DFT results

PBEsol gives a neutral missing Se atom in SrLi4Se2I2 [P4/mmm, #123] (36 atoms per supercell) an average displacement of first-nearest-neighbor atoms away from the defect site of -0.094 angstrom and a maximum displacement of a host atom from its unrelaxed position of 0.218 angstrom.
PBE gives a neutral missing Ti atom in titanium aluminum carbide TiAlC2 [R-3m, #166] (28 atoms per supercell) an average displacement of first-nearest-neighbor atoms away from the defect site of 0.055 angstrom and a maximum displacement of a host atom from its unrelaxed position of 0.109 angstrom.